## amorphous InGaZnO4 quenched at 3 K/ps, Ga atom (neighbours O at 1.79, 1.80 and 1.87 Å; nearest metal Zn at 2.87 Å; 1.6 Å from the defect) with the most spin in its sphere at an O vacancy (charge +1; the missing O was bonded to 2 In, 1 Ga and 1 Zn; nearest metals Ga at 1.6 Å, Zn at 2.0 Å, In at 2.1 Å, In at 2.5 Å and Zn at 3.3 Å)
LAK on r2SCAN geometries results
remark: a learned potential made the glass; this form is never the stable one in HSE06
s-orbital spin population in the atom's PAW sphere: 0.031 electrons
p-projected spin density integrated over the atomic PAW sphere: 0.072 electrons
d-projected spin population within the atomic PAW sphere: 0.014 electrons